LDA predicts that polar orthorhombic (Pca21) ZrO2 with Gd on 6.25% of the cation sites and compensating vacancies on 1.56% of the O sites (clamped to the polar phase's (001) plane at 0% biaxial strain, in its own lowest orientation, one quasi-random Zr30Gd2O63 cell) (remark: not checked against measurements) has a min(a_pc, b_pc, c_pc) of 5.043 Å, an intermediate pseudo-cubic cell parameter of 5.074 Å and a largest pseudocubic lattice parameter of 5.216 Å.

LDA gives gadolinium-doped HfO2, monoclinic P21/c polymorph, 12.5% cation-site substitution, 3.12% of O sites vacant as compensation (clamped to the polar phase's (111) plane at +2% biaxial strain, in its own lowest orientation, one quasi-random Hf28Gd4O62 cell) (remark: not checked against measurements) a min(a_pc, b_pc, c_pc) of 4.960 Å, an intermediate pseudo-cubic cell parameter of 5.086 Å and a largest pseudocubic lattice parameter of 5.286 Å.